Computed values

Crystal & Space group & Case & Theory & Remark & Surface energy per unit area [J m⁻²] \\
\hline
Y6RhZn5 (010) surface & Cmmm, orthorhombic & 22.2 Å slab & MACE-MPA-0 (machine-learned potential) & - & 0.97 \\
Pd2Au2Ag3 (110) surface & C2/m, monoclinic & 11.0 Å slab & hybrid DFT (HSE06) & doubtful: it includes the strain energy of another functional's geometry & 1.22 \\